First-principles data

non-crystalline InGaZnO4, In atom (bonded to 4 O; to 5 O without the defect; 3.62 Å from the defect) at an O vacancy holding one H (charge -1; as H on metal; the missing O was bonded to 2 In and 1 Zn; nearest metals In at 1.9 Å, Zn at 2.2 Å, In at 2.2 Å, Ga at 3.3 Å and Ga at 3.6 Å)
functional: LAK on r²SCAN geometries
remark: such values missed their lab check, which had only other elements; a learned potential made the glass; it may ionize in a larger cell; metals trap two of the electrons, and in HSE06 such forms are almost never as stable as charge +1; includes a lasting rearrangement of the glass; the sign means little, as η is near 1
quadrupole coupling C_Q of ¹¹⁵In: -186 MHz

a 4-atom Ta cluster on bare monoclinic HfO2(-111), lowest form found, unreacted with the surface
functional: rev-vdW-DF2
remark: the same calculation in r2SCAN+rVV10 missed its lab check; rests on an intact structure that is metastable against reacting with the surface
binding energy per atom against isolated adatoms (positive if bound): 2.27 eV
energy to detach one atom as an isolated adatom: 2.79 eV
energy to split into adsorbed clusters of 2 and 2 atoms: 3.94 eV